VRh3In2 in P4/mmm
functional: r2SCAN
mean atoms-in-molecules (AIM) basin volume for V: 9.7 Å^3
mean atoms-in-molecules (AIM) basin volume for Rh: 17.8 Å^3
mean atoms-in-molecules (AIM) basin volume for In: 15.1 Å^3

ZnMn3N2 in P6_3/mmc
functional: r2SCAN
mean atoms-in-molecules (AIM) basin volume for Zn: 16.4 Å^3
mean atoms-in-molecules (AIM) basin volume for Mn: 9.8 Å^3
mean atoms-in-molecules (AIM) basin volume for N: 10.2 Å^3

YNiSb in P63/mmc
functional: r2SCAN
mean atoms-in-molecules (AIM) basin volume for Y: 16.0 Å^3
mean atoms-in-molecules (AIM) basin volume for Ni: 18.0 Å^3
mean atoms-in-molecules (AIM) basin volume for Sb: 29.2 Å^3

Zr2Ni3Zn9 in C2/c
functional: r2SCAN
mean atoms-in-molecules (AIM) basin volume for Zr: 14.9 Å^3
mean atoms-in-molecules (AIM) basin volume for Ni: 13.9 Å^3
mean atoms-in-molecules (AIM) basin volume for Zn: 14.2 Å^3

IrWSe4 in Cm
functional: r²SCAN+rVV10
mean atoms-in-molecules (AIM) basin volume for Ir: 16.3 Å^3
mean atoms-in-molecules (AIM) basin volume for W: 13.8 Å^3
mean atoms-in-molecules (AIM) basin volume for Se: 24.9 Å^3

YRhO3 in Pnma
functional: r2SCAN
mean atoms-in-molecules (AIM) basin volume for Y: 11.7 Å^3
mean atoms-in-molecules (AIM) basin volume for Rh: 11.7 Å^3
mean atoms-in-molecules (AIM) basin volume for O: 11.2 Å^3

K2InAs2 in C2/m
functional: r²SCAN+rVV10
mean atoms-in-molecules (AIM) basin volume for K: 22.7 Å^3
mean atoms-in-molecules (AIM) basin volume for In: 24.9 Å^3
mean atoms-in-molecules (AIM) basin volume for As: 38.4 Å^3

GdMo2Al4 in I4/mmm
functional: r2SCAN
mean atoms-in-molecules (AIM) basin volume for Gd: 17.5 Å^3
mean atoms-in-molecules (AIM) basin volume for Mo: 21.5 Å^3
mean atoms-in-molecules (AIM) basin volume for Al: 15.2 Å^3

kotoite (Mg3(BO3)2)
functional: r2SCAN
mean atoms-in-molecules (AIM) basin volume for Mg: 4.7 Å^3
mean atoms-in-molecules (AIM) basin volume for B: 1.4 Å^3
mean atoms-in-molecules (AIM) basin volume for O: 14.2 Å^3

Ca2InSn3 in Cmmm
functional: r2SCAN
mean atoms-in-molecules (AIM) basin volume for Ca: 14.7 Å^3
mean atoms-in-molecules (AIM) basin volume for In: 27.8 Å^3
mean atoms-in-molecules (AIM) basin volume for Sn: 34.8 Å^3

K2CdCrCl6 in P2_1/c
functional: r²SCAN+U+rVV10
mean atoms-in-molecules (AIM) basin volume for K: 20.5 Å^3
mean atoms-in-molecules (AIM) basin volume for Cd: 16.0 Å^3
mean atoms-in-molecules (AIM) basin volume for Cr: 11.5 Å^3
mean atoms-in-molecules (AIM) basin volume for Cl: 30.3 Å^3

BaMgRuIn2 in P4/mmm
functional: r2SCAN
mean atoms-in-molecules (AIM) basin volume for Ba: 30.3 Å^3
mean atoms-in-molecules (AIM) basin volume for Mg: 10.9 Å^3
mean atoms-in-molecules (AIM) basin volume for Ru: 35.2 Å^3
mean atoms-in-molecules (AIM) basin volume for In: 30.6 Å^3